DFT results

| crystal | symmetry | system | method | remark | result |
|---|---|---|---|---|---|
| KNaMoO2F4 | No. 129 | - | r2SCAN | - | heat of formation -2.6 eV per atom |
| CdZn5S3Se3 | R3 | neutral Zn vacancy (site 2 of 3), 24-atom cell | PBEsol+U | doubtful | net magnetic moment of the simulation cell (spin only) 0.292 μ_B; largest local magnetic moment (spin contribution) 0.057 μ_B |
| SrCaZn2Si2 | P-3m1 | (11-20) surface, 6.3 Å film | r2SCAN | - | ⟨d_NN⟩ 2.615 Å; film thickness (nucleus to nucleus) 4.508 Å; shortest interatomic distance 2.344 Å |
| Ti4Ag3(110) surface | No. 139 | 4.1 Å slab | r2SCAN | - | surface energy γ 1.8 J m⁻² |
| Rh5CoAl4 | No. 123 | - | r2SCAN | without LO-TO splitting | ω_max(Γ) 414 cm-1 |
| CmO2(111) surface | No. 225 | 9.3 Å slab | LDA+U | - | largest local magnetic moment (spin contribution) 6.103 μ_B |
| La6AlSb2 | P-62m | - | PBEsol | - | frequency of the lowest Γ-point optical mode (negative values denote imaginary frequencies) 31.21 cm-1 |
| AsP3 | No. 8 | 2D sheet, layer count 1 | r²SCAN+rVV10 | - | calculated band gap E_g 2.0 eV |
| LiBa3Nb2O9 | No. 164 | neutral Vac_{O} defect (next to 1 Li and 1 Nb), vs. pure elements, 30 atoms/cell | HSE06 | doubtful: it includes the strain energy of another functional's geometry | energy of formation -2.3 eV |
| Cd3Zn2SeTe4 | No. 44 | - | r2SCAN | - | mean atomic volume 31 Å³/atom |
| Mg3AuZn2 | P4/mmm | (110) surface, 9.3 Å film | WC | doubtful | N(E) within ~0.2 eV of E_F 0.353 states/eV per atom |
| Ti4TaFe5(110) surface | No. 123 | 6.2 Å slab | PBEsol | - | net magnetic moment μ 0.1 μB/atom |
| Pu2Pt | No. 62 | - | PBEsol | doubtful | heat of formation -0.6 eV per atom |
| Ca2SeTe | No. 123 | As_{Se} defect, x_As = 10% | r2SCAN | - | net magnetic moment of the simulation cell (spin only) 1 μ_B |
| AgSnCl3 | No. 148 | - | PBEsol | - | elastic stiffness constant C13 25.93 GPa; elastic stiffness constant C33 29.11 GPa; elastic stiffness constant C44 4.99 GPa; Poisson's ratio ν_H in the Hill approximation 0.439; longitudinal sound speed in the polycrystalline material 2.895 km/s; v_t (polycrystal) 0.956 km/s |
| Ag2GaAlO4 | I-4 | neutral H interstitial, 32-atom cell, from the pure elements | LDA | doubtful: it includes the strain energy of another functional's geometry | energy of formation -0.1 eV |